Calculated properties

bare Cu(111) versus amorphous SiO2 with 4.1 OH per nm², initial uptake of (cyclopentadienyl)tris(dimethylamido)hafnium after the inhibitor bis(dimethylamino)dimethylsilane (100 Pa; a layer with a one-molecule gap in each cell wherever it stays), precursor at 10 Pa
functional: transition-state theory on optB88-vdW//r2SCAN+rVV10 (no better than guessing on published processes)
remark: r2SCAN+rVV10 missed its lab check on sticking probabilities; first steps on ideal surfaces, not a film's selectivity; one patch of a glass that a learned potential made; the slab has a lower form; this approach missed its lab check on selectivity; uptake on Cu(111) may be too high; uptake on SiO2 may be too high
base-10 logarithm of the uptake rate on Cu(111) relative to SiO<sub>2</sub> at 150 °C: -0.1
base-10 logarithm of the uptake rate on Cu(111) relative to SiO<sub>2</sub> at 250 °C: -0.8
base-10 logarithm of the uptake rate on Cu(111) relative to SiO<sub>2</sub> at 350 °C: -1.5